DFT results

- Q³ α-cristobalite SiO2(101) surface (4.9 SiOH nm⁻²), band of the umbrella of CH3 bonded to Si (3 modes per cell) at the reacting site before the step O-SiMe3* + SiH(NMe2)3 → O-SiH(NMe2)2* + SiMe3(NMe2) (earlier: SiMe3(NMe2) binds at O-H and loses NMe2 as HNMe2), simulation cell of 1.6 nm²: GGA-PBEsol (remark: not checked against measurements) IR intensity per cell with the field normal to the surface 21 km/mol